DFT results

Crystal, Case, Theory, Remark, Result
polar orthorhombic (Pca21) ZrO2 with Lu on 6.25% of the cation sites and compensating vacancies on 1.56% of the O sites, "(001) film at +2% biaxial strain, one quasi-random Zr30Lu2O63 cell, uniform polarization reversal through the tetragonal structure", r²SCAN+rVV10, "the tetragonal structure is no minimum here, so the path may pass by others", volume per cation site at the transition state 35.14 Å^3; computed energy gap (at the transition state) 4.13 eV
"Zn and Si co-doped wurtzite Al0.75Sc0.25N (4.17% and 4.17% of cation sites, respectively)", "stress-free, one quasi-random Al32Sc12Si2Zn2N48 cell, uniform polarization reversal through the layered hexagonal structure", r²SCAN+rVV10, -, volume per cation site at the transition state 21.34 Å^3; c/a (TS) 1.285; computed energy gap (at the transition state) 2.36 eV
"Zn and Ti co-doped wurtzite AlN (16.7% and 16.7% of cation sites, respectively)", "(0001) film at +3% biaxial strain, one quasi-random Al32Zn8Ti8N48 cell, lowest unconstrained path found for polarization reversal in 48 formula units", r²SCAN+rVV10, -, volume per cation site at the transition state 22.49 Å^3; c/a (TS) 1.501; computed energy gap (at the transition state) 1.00 eV
polar orthorhombic (Pca21) HfO2 with Al on 6.25% of the cation sites and Mo on 3.12% of the cation sites, "stress-free, one quasi-random Hf29Al2MoO64 cell", r²SCAN+rVV10, -, "cell volume per cation 32.80 Å^3; d_polar, anion average, referenced to fluorite sites 0.252 Å"
"Mg-doped polar orthorhombic (Pca2_1) HfO2 with Mg on 3.12% of cation sites, compensating vacancies on 1.56% and uncompensated vacancies on 3.12% of the O sites", "stress-free, one quasi-random Hf31MgO61 cell", r²SCAN+rVV10, -, "cell volume per cation 32.96 Å^3; d_polar, anion average, referenced to fluorite sites 0.279 Å"
nonpolar Pbcn phase of HfO2 with 3.12% cation-site Sc and 1.56% anion-site H substitution, "stress-free, one quasi-random Hf31ScO63H cell", r²SCAN+rVV10, -, cell volume per cation 36.39 Å^3
"polar orthorhombic Hf0.75Zr0.25O2 (S.G. 29, Pca21), 6.25% O site vacancies, uncompensated", "stress-free, one quasi-random Hf24Zr8O60 cell, uniform polarization reversal through the tetragonal structure", r²SCAN+rVV10, -, volume per cation site at the transition state 33.09 Å^3; computed energy gap (at the transition state) 0.56 eV
"In:ZrO2 in the antipolar Pbca phase, 6.25 cation% In, with compensating V_O on 1.56% of O sites", "clamped to the polar phase's (111) plane at +2% biaxial strain, in its own lowest orientation, one quasi-random Zr30In2O63 cell", r²SCAN+rVV10, -, cell volume per cation 34.67 Å^3; mean biaxial stress (tension positive) 7.5 GPa
"zinc-blende-type GaN alloyed with Zn and Sn at cation fractions of 4.17% and 4.17%, respectively", "stress-free, one quasi-random Ga44Zn2Sn2N48 cell", r²SCAN+rVV10, -, cell volume per cation 22.96 Å^3
Pca2₁ Hf0.5Zr0.5O2 with Ca on 3.12% and Ta on 6.25% of the cation sites, "stress-free, one quasi-random Zr15Hf14Ta2CaO64 cell", r²SCAN+rVV10, -, "cell volume per cation 33.49 Å^3; d_polar, anion average, referenced to fluorite sites 0.287 Å"